First-principles data

adsorbate-free Mo (110) facet, Si atom (in C3H9Si; bonded to 3 C, and to 3 Mo of the surface) of the adsorbed product of the step SiHMe3 → SiMe3* + H*, adsorbed at a surface density of 0.89 × 10¹⁴ per cm² by r2SCAN+rVV10 (remark: the product may have lower forms) -> shortest Si–C bond length 1.89 Å, longest Si–C bond length 1.92 Å, shortest Si–Mo bond length to the surface 2.62 Å, maximum Si–Mo bond distance to the substrate 2.82 Å, perpendicular height above the outermost heavy atom of the adsorbate-free substrate 2.3 Å
Si(110):H with a single H on every topmost Si atom, Si atom (in C3H9Si; bonded to 3 C, and to Si of the surface) of the adsorbed product of the step Si-H* + SiMe3(NMe2) → Si-SiMe3* + HNMe2, adsorbed at a surface density of 0.80 × 10¹⁴ per cm² by r2SCAN+rVV10 (remark: the product may have lower forms) -> shortest Si–C bond length 1.87 Å, longest Si–C bond length 1.88 Å, Si–Si(surface) bond distance 2.40 Å, perpendicular height above the outermost heavy atom of the adsorbate-free substrate 2.5 Å
pristine (0001) facet of β-phase Si₃N₄, Si atom (in C3H8Si; bonded to 3 C, and to N of the surface) of reacted SiMe3Cl (split into C3H8Si (on N and Si), H (on N) and Cl (on Si)), adsorbed at a surface density of 0.67 × 10¹⁴ per cm² by r2SCAN+rVV10 (remark: the surface is metastable, as it has a lower form; other products may be lower) -> shortest Si–C bond length 1.86 Å, longest Si–C bond length 1.88 Å, Si–N bond length to the surface 1.80 Å, perpendicular height above the outermost heavy atom of the adsorbate-free substrate 1.4 Å
amorphous InGaZnO₄ with a surface OH density of 6.9 nm⁻², Si atom (in C3H9Si; bonded to 3 C, and to O of the surface) of reacted SiMe3Cl (split into C3H9Si (on O) and Cl (on In)), adsorbed at a surface density of 0.86 × 10¹⁴ per cm² by r2SCAN+rVV10 (remark: one small patch, and a learned potential made the glass; the surface is metastable, as it has a lower form; other products may be lower) -> shortest Si–C bond length 1.85 Å, longest Si–C bond length 1.86 Å, Si–O bond length to the surface 1.70 Å, perpendicular height above the outermost heavy atom of the adsorbate-free substrate 1.7 Å
Si₀.₅Ge₀.₅(100) with all dimers as OH–Si–Ge–H, alternating in orientation along the row, Si atom (in C3H9Si; bonded to 3 C, and to O of the surface) of the adsorbed product of the step O-H* + SiMe3(NMe2) → O-SiMe3* + HNMe2, adsorbed at a surface density of 0.82 × 10¹⁴ per cm² by r2SCAN+rVV10 (remark: one random arrangement of the alloy; the product may have lower forms) -> shortest Si–C bond length 1.85 Å, longest Si–C bond length 1.87 Å, Si–O bond length to the surface 1.65 Å, perpendicular height above the outermost heavy atom of the adsorbate-free substrate 1.2 Å
AlN(10-10) (clean surface), Si atom (in C3H9Si; bonded to 3 C, and to N of the surface) of reacted SiMe4 (split into C3H9Si (on Al and N) and CH3 (on Al)), adsorbed at a surface density of 1.08 × 10¹⁴ per cm² by r2SCAN+rVV10 (remark: other products may be lower) -> shortest Si–C bond length 1.87 Å, longest Si–C bond length 1.94 Å, Si–N bond length to the surface 1.76 Å, perpendicular height above the outermost heavy atom of the adsorbate-free substrate 1.8 Å
clean CoSi₂(111) with the surface stacking sequence Si/Co/Si, Si atom (bonded to 3 C and N) of intact adsorbed SiMe3(NMe2), adsorbed at a surface density of 0.91 × 10¹⁴ per cm² by r2SCAN+rVV10 -> shortest Si–C bond length 1.85 Å, longest Si–C bond length 1.88 Å, bond distance R(Si–N) 1.86 Å, perpendicular height above the outermost heavy atom of the adsorbate-free substrate 3.4 Å
bare α-Al2O3(0001), Si atom (bonded to 3 C and Cl) of intact adsorbed SiMe3Cl, coverage 0.73 per nm² by r2SCAN+rVV10 (remark: at best metastable, as a reacted form is lower) -> shortest Si–C bond length 1.84 Å, longest Si–C bond length 1.86 Å, bond distance R(Si–Cl) 2.17 Å, perpendicular height above the outermost heavy atom of the adsorbate-free substrate 3.5 Å